Calculated properties

Q: What does r²SCAN+rVV10 shifted to the HSE06 gap give for Ga2PoSe4 [I4/m]?
A: The refractive index at long wavelengths is 2.94, the electronic permittivity is 8.62, the refractive index at 589 nm is 3.30, the birefringence at long wavelengths is 0.458, the birefringence at 589 nm is 0.705 and the onset of direct absorption at 1 per μm is 2.59 eV.

Task: estimate the DFT-r2SCAN result for CaAg4Al [Cmmm].
Answer: mean Bader charge (Ca) 1.45 e, mean Bader charge (Ag) -0.62 e and mean Bader charge (Al) 1.03 e

Task: estimate the DFT-r2SCAN result for the rubidium zinc rhodium fluoride RbZnRhF6 [Imma].
Answer: nearest neighbours (Zn–F) 1.95 Å, nearest neighbours (Rh–F) 1.97 Å and nearest neighbours (Rb–F) 2.96 Å

Task: estimate the DFT-r2SCAN result for Ti3WCu2 intermetallic [P4/mmm].
Answer: elastic constant (C11) 211 GPa, elastic constant (C12) 136 GPa, elastic constant (C13) 120 GPa, elastic constant (C33) 177 GPa, elastic constant (C44) 64.3 GPa and elastic constant (C66) 62.0 GPa

Task: estimate the DFT-r2SCAN result for La4Co2Ni intermetallic [I-42d].
Answer: resistivity times mean free path along worst axis 71.1 ×10⁻¹⁶ Ω m²

Q: What does DFT-r2SCAN give for the calcium gold germanide CaAu3Ge2 [C2/m]?
A: The resistivity times mean free path along worst axis is 25.3 ×10⁻¹⁶ Ω m².

Task: estimate the DFT-r2SCAN result for the cesium thallium platinum oxide Cs2Tl2PtO6 [C2/m].
Answer: hole mass (along b) 1.5 m_e, hole mass (at 10° from a) 3.1 m_e and hole mass (at 10° from the normal to the ab plane) 9.2 m_e

Task: estimate the DFT-r2SCAN result for La2MgZn4In3 [P-4m2].
Answer: volume 22.8 Å³/atom

Q: What does DFT-r2SCAN give for Sc2Ag2In intermetallic [P4/mbm]?
A: The elastic constant (C11) is 137 GPa, the elastic constant (C12) is 62.9 GPa, the elastic constant (C13) is 68.2 GPa, the elastic constant (C33) is 102 GPa, the elastic constant (C44) is 49.8 GPa and the elastic constant (C66) is 40.6 GPa.

Q: What does DFT-r2SCAN give for Ru2Rh4Pt3 intermetallic [C2/m]?
A: The states at the Fermi level per eV per atom of its element (Ru 4d) is 1.16, the states at the Fermi level per eV per atom of its element (Rh 4d) is 1.03 and the states at the Fermi level per eV per atom of its element (Pt 5d) is 0.69.

Task: estimate the DFT-r2SCAN result for the erbium copper phosphide ErCuP2 [Pnma].
Answer: mean Bader charge (Er) 1.71 e, mean Bader charge (Cu) 0.18 e and mean Bader charge (P) -0.95 e

Task: estimate the r²SCAN+SOC result for WTeO6 [Fm-3m].
Answer: valence split off energy 0.020 eV, valence spin splitting 0.00 meV, valence spin splitting coefficient α 0.00 eV Å, conduction spin splitting 0.00 meV and conduction spin splitting coefficient α 0.00 eV Å

Q: What does r²SCAN+U give for the calcium yttrium cobalt oxide Ca9Y3Co4O24 [P1]?
A: The effective density of valence states at 300 K is 3.5e+20 per cm³, the distance to the next valence band of its spin is 0.01 eV and the distance to the valence top of the other spin is 0.11 eV.

Task: estimate the r²SCAN+U result for KFe(CO3)2 [R-3].
Answer: electrons per atom (filled shells, O 2p) 4.8 and band centre from the valence band top (filled shells, O 2p) -3.31 eV

Q: What does DFT-r2SCAN give for V14WMo [Cmmm]?
A: The mean Bader charge (V) is 0.16 e, the mean Bader charge (W) is -1.31 e and the mean Bader charge (Mo) is -0.93 e.

Q: What does DFT-r2SCAN give for the strontium copper fluoride SrCuF6 [R-3m]?
A: The unscreened plasma energy of free electrons is 1.70 eV, the lowest plasmon is 1.07 eV, the width of clear window above plasmon is 0.13 eV, the sunlight absorbed by an opaque piece is 80 %, the daylight through a 10 nm film is 75 % and the mean interband ε2 from 800 to 2500 nm is 0.68.

Q: What does r²SCAN+rVV10 give for SnGe2As3 [C2/m]?
A: The mean Bader basin volume (Sn) is 24.1 Å³, the mean Bader basin volume (Ge) is 20.6 Å³ and the mean Bader basin volume (As) is 28.5 Å³.

Q: What does DFT-r2SCAN give for LaMgRhIn3 intermetallic [Pmma]?
A: The quadrupole coupling size (Mg) is 14.1 MHz, the highest NQR line (Mg) is 4.24 MHz, the field gradient Vzz (Rh) is -2.81 ×10²¹ V/m² and the field gradient's asymmetry (Rh) is 0.89.

Q: What does r²SCAN+rVV10 give for C11H16O2S5 [P21]?
A: The electron density of states mass is 11 m_e, the effective density of conduction states at 300 K is 9.3e+20 per cm³, the distance to the next conduction band is 0.00 eV, the hole mass is 9.0 m_e, the hole density of states mass is 8.5 m_e and the effective density of valence states at 300 K is 6.2e+20 per cm³.

Q: What does DFT-r2SCAN give for CaAgAuZn2 [Imm2]?
A: The nearest neighbours (Au–Zn) is 2.52 Å, the nearest neighbours (Ag–Zn) is 2.56 Å, the nearest neighbours (Zn–Zn) is 2.64 Å and the nearest neighbours (Ca–Au) is 3.11 Å.

Q: What does DFT-r2SCAN give for CaLa2Ir intermetallic [R-3m]?
A: The resistivity times mean free path along worst axis is 20.7 ×10⁻¹⁶ Ω m².

Task: estimate the DFT-r2SCAN result for the scandium zinc nitride Sc3ZnN [Pm-3m].
Answer: elastic constant (C11) 236 GPa, elastic constant (C12) 52.4 GPa and elastic constant (C44) 92.1 GPa

Q: What does DFT-r2SCAN give for the lanthanum iron germanide La6FeGe2 [P-62m]?
A: The elastic constant (C11) is 83.2 GPa, the elastic constant (C12) is 34.0 GPa, the elastic constant (C13) is 29.3 GPa, the elastic constant (C33) is 79.9 GPa and the elastic constant (C44) is 30.9 GPa.

Task: estimate the r²SCAN+rVV10 result for americium triiodide [Cmcm].
Answer: volume 37.4 Å³/atom